{"formula": "ordered CsSrP₀.₅As₀.₅", "sg": "P4mm", "case": "under biaxial strain of -2.25% in the (001) plane, other dimensions fixed", "xc": "PBE0", "theoretical VBM–CBM gap [eV]": 2.6}
{"formula": "CrHf₃N₄", "sg": "R3̄m", "xc": "PBEsol", "density of states N(E) averaged over approximately EF ± 0.2 eV [states/eV per atom]": 0.264, "spin polarisation in the vicinity of the Fermi level [%]": -25.98, "highest spin magnetic moment among all atomic sites [Bohr magnetons]": 1.915}
{"formula": "Au4MnNiGe2S8", "sg": "Amm2", "xc": "HSE06", "theoretical VBM–CBM gap [eV]": 0.0}
{"formula": "C₁₃H₁₀N₄S₅", "sg": "C2", "xc": "HSE06+D3(BJ)", "theoretical direct band gap [eV]": 1.315}
{"formula": "ordered Mg₀.₄Cd₀.₆S", "sg": "I4̄m2", "xc": "HSE06", "mean atomic volume [A^3/atom]": 24}
{"formula": "PtCo₄Ti₃", "sg": "R3̄m", "xc": "EAM (force field)", "mean atomic volume [A^3/atom]": 14}
{"formula": "AlAgNiTa", "sg": "F4̄3m", "xc": "r2SCAN", "density of states N(E) averaged over approximately EF ± 0.2 eV [states/eV per atom]": 0.479, "Fermi velocity averaged over the Fermi surface [10⁵ m/s]": 4.616}
{"formula": "Ag₃RhLa₄", "sg": "Pmm2", "case": "(100) in-plane biaxial strain of -1.5%", "xc": "PBEsol", "density of states N(E) averaged over approximately EF ± 0.2 eV [states/eV per atom]": 0.938, "elastic strain energy [meV/atom]": 2.803, "half-trace of the in-plane stress tensor (compression negative) [GPa]": -1.052}
{"formula": "Pt₄Sr₂Si₃", "sg": "I4̄m2", "case": "(100) in-plane biaxial strain of -3%", "xc": "PBEsol", "remark": "doubtful: the k-mesh, or the interpolation on it, may be too coarse", "optical reflectivity at a wavelength of 589 nm [%]": 48.45, "n at 589 nm": 2.612, "k at 589 nm": 2.687}
{"formula": "Al₃Co₂Ti₃", "sg": "P6̄2m", "xc": "r2SCAN+rVV10", "theoretical VBM–CBM gap [eV]": 0.0}
{"formula": "PtZnLa₂O₆", "sg": "C2/m", "xc": "r2SCAN", "remark": "doubtful", "electron band mass [mₑ]": 1.29}
{"formula": "HfAu₂BaSe₄", "sg": "I222", "xc": "LDA", "mh* (harmonic average over directions) [mₑ]": 0.473}
{"formula": "GaYB₂O₆", "sg": "R3̄", "xc": "LDA", "mh* (harmonic average over directions) [mₑ]": 2.253}
{"formula": "NiPd₆Co₂", "sg": "Fmmm", "case": "(001) in-plane biaxial strain of -1.5%", "xc": "EAM (force field)", "elastic strain energy [meV/atom]": 3.492, "half-trace of the in-plane stress tensor (compression negative) [GPa]": -2.812}
{"formula": "UH2O4", "sg": "Cmce", "case": "+3% biaxial strain in the (100) plane, other dimensions held", "xc": "HSE06", "electron band mass [mₑ]": 4.41}
{"formula": "C2H8N4O3", "sg": "P21/c", "case": "at 0.5 GPa", "xc": "TASK", "remark": "doubtful", "mh* (harmonic average over directions) [mₑ]": 4.839}